formula	space group	case	method	result
Ti3MoB4	R-3m	-	r2SCAN	D(E) averaged from about 0.2 eV below to about 0.2 eV above EF 0.388 states/eV per atom
Hf3S5Te	P3m1	strained +3% in shear between [11-20] and [0001]	OFR2	D(E) averaged from about 0.2 eV below to about 0.2 eV above EF 0.201 states/eV per atom
Rh8Ge	I4/mmm	(110)-plane biaxial strain: +1.5%	r2SCAN	D(E) averaged from about 0.2 eV below to about 0.2 eV above EF 1.405 states/eV per atom; average in-plane normal stress (+ tensile, − compressive) 3.207 GPa
La3BiSe2	P-3m1	at 1 GPa	LAK	D(E) averaged from about 0.2 eV below to about 0.2 eV above EF 0.460 states/eV per atom
Zn7Al3	C2/m	-	r2SCAN	D(E) averaged from about 0.2 eV below to about 0.2 eV above EF 0.285 states/eV per atom
Co7Al	Fm-3m	under biaxial strain of +1.6% in the (001) plane, other dimensions fixed	r2SCAN	D(E) averaged from about 0.2 eV below to about 0.2 eV above EF 0.689 states/eV per atom; spin polarization near the Fermi level -63.12 %; highest spin moment of any atom 1.895 μB; average in-plane normal stress (+ tensile, − compressive) 5.843 GPa
HfCoNiSi3	R3m	+1% biaxial strain in the (0001) plane	SCAN	D(E) averaged from about 0.2 eV below to about 0.2 eV above EF 0.334 states/eV per atom
Mn6ZnSn	P-6m2	keeping the Mn6ZnGe lattice	PBEsol	D(E) averaged from about 0.2 eV below to about 0.2 eV above EF 1.374 states/eV per atom; spin polarization near the Fermi level 59.79 %; highest spin moment of any atom 1.005 μB
TiV3Sn2Ge2	P3m1	-	PBEsol	D(E) averaged from about 0.2 eV below to about 0.2 eV above EF 0.645 states/eV per atom; spin polarization near the Fermi level -0.49 %; highest spin moment of any atom 0.214 μB
MgZrZn	P4/nmm	strained +4.5% in shear between [100] and [001]	r2SCAN	D(E) averaged from about 0.2 eV below to about 0.2 eV above EF 0.520 states/eV per atom; strain-induced change in total energy 7.710 meV atom⁻¹; tangential stress 2.818 GPa
Ge2Ga2S5	P-3m1	under biaxial strain of -3.6% in the (0001) plane, other dimensions fixed	N12-SX	D(E) averaged from about 0.2 eV below to about 0.2 eV above EF 0.092 states/eV per atom
NbW5Mo	Fmm2	(001)-plane biaxial strain: +0.75%	HSE03	D(E) averaged from about 0.2 eV below to about 0.2 eV above EF 0.351 states/eV per atom